- α-cristobalite SiO2(101) surface with 4.9 single silanol groups per nm², band of the O-H stretch of weakly hydrogen-bonded OH bonded to Ga and Si (one mode per cell) at the reacting site before the step Ga-O-H* + HfCl4 → Ga-O-HfCl3* + HCl (earlier: GaMe3 binds at O-H and loses Me as CH4, then H2O replaces the grafted group's Me with OH, releasing CH4 (twice)), computational cell 1.6 nm² in area: r²SCAN+rVV10 mean length of the stretching bonds 0.973 Å, Cartesian force constant between the bond's two atoms (along the bond) 45.3 eV/Å², hydrogen-bond length from H to O 2.49 Å
- Ru(0001) (clean), band of the Ti-Cl stretch of Cl bonded to Ti (mixed with the symmetric Ru-Ti stretch of Ti bonded to Cl and three Ru; one mode per cell) at the reacting site after the step TiCl2* → TiCl* + Cl* (earlier: TiCl4 dissociates at its bond to Cl, then the fragment gives Cl to the face), computational cell 1.0 nm² in area: rev-vdW-DF2 (remark: the product may have lower forms) mean length of the stretching bonds 2.244 Å
- Mo(110) (clean), band of the antisymmetric N-C stretch of CH3 bonded to N (mixed with the rock of CH3 bonded to N; one mode per cell) at the reacting site before the step NMe2* → NMe* + CH3* (earlier: NMe2 is adsorbed alone), computational cell 1.1 nm² in area: rev-vdW-DF2 mean length of the stretching bonds 1.474 Å
- amorphous InGaZnO4 with 6.9 OH per nm², band of the N-H stretch of hydrogen-bonded NH bonded to C and Si (one mode per cell) at the reacting site before the step O-H* + O-SiH2(NHtBu)* → (O)2SiH2* + tBuNH2 (earlier: SiH2(NHtBu)2 binds at O-H and loses NHtBu as tBuNH2), 1.2 nm² cell: rev-vdW-DF2 (remark: one small patch, and a learned potential made the glass) mean length of the stretching bonds 1.035 Å
- β-Si3N4(0001) with 6.0 NH2 and 6.0 NH per nm², band of the Si-N stretch of NH bonded to Hf and Si (one mode per cell) at the reacting site after the step N-H* + Hf(NEtMe)4 → N-Hf(NEtMe)3* + HNEtMe, 1.5 nm² cell: r²SCAN+rVV10 (remark: the product may have lower forms) mean length of the stretching bonds 1.704 Å, Cartesian force constant between the bond's two atoms (along the bond) 20.8 eV/Å², share of the named motion in the band 34 %
- bare AlN(10-10) surface, band of the symmetric N-C stretch of CH3 bonded to N (the lower in wavenumber of 2 such; one mode per cell) at the reacting site after the step Hf(NMe2)4 → Hf(NMe2)3* + NMe2*, computational cell 0.9 nm² in area: rev-vdW-DF2 (remark: the product may have lower forms) mean length of the stretching bonds 1.483 Å
- clean (-111) surface of HfO2 in the monoclinic phase, band of the symmetric C-H stretch of CH3 bonded to N (the higher in wavenumber of 2 such; 2 modes per cell) at the reacting site after the step SiMe2(NMe2)2 → SiMe2(NMe2)* + NMe2*, computational cell 1.3 nm² in area: PBEsol (remark: the product may have lower forms) mean length of the stretching bonds 1.107 Å
- hydroxylated α-Al2O3(0001) surface with 15.3 bridging OH groups per nm², band of the O-H stretch of weakly hydrogen-bonded OH bonded to two Al (the higher in wavenumber of 2 such; one mode per cell) at the reacting site before the step O-SiMe3* + AlMe3 → O-AlMe2* + SiMe4 (earlier: SiMe3(NMe2) binds at O-H and loses NMe2 as HNMe2), computational cell 1.4 nm² in area: rev-vdW-DF2 mean length of the stretching bonds 0.966 Å
- H-terminated Si(110) (apart from the reaction site), band of the Si-H stretch of SiH bonded to three Si (2 modes per cell) beside the reacting site before the step Ge2H6(g) → GeH3* + GeH3* (at two bonded surface atoms (bare Si and bare Ge)), computational cell 1.3 nm² in area: PBEsol mean length of the stretching bonds 1.509 Å
- (2×1) reconstruction of clean Ge(001), band of the symmetric C-H stretch of CH3 bonded to Si (one mode per cell) at the reacting site after the step SiH3CH3(g) → SiH2CH3* + H* (at the two atoms of one dimer (bare Ge and bare Ge)), computational cell 2.6 nm² in area: PBEsol (remark: the product may have lower forms) mean length of the stretching bonds 1.103 Å
- Rh(111) (clean), band of the symmetric C-H stretch of CH3 bonded to O (one mode per cell) at the reacting site before the step OMe* → O* + CH3* (earlier: OMe is adsorbed alone), computational cell 1.0 nm² in area: r²SCAN+rVV10 mean length of the stretching bonds 1.093 Å, Cartesian force constant between the bond's two atoms (along the bond) 29.8 eV/Å²